DFT results

| Crystal | Space group | Functional | Calculated energy band gap [eV] |
|---|---|---|---|
| Sc2Ti4Ni3N3 | C2/c | DFT (r2SCAN) | 0.00 |
| monoclinic K$_2$Cd$_2$PuTe$_4$ | C2/m | hybrid DFT (HSE06) | 0.47 |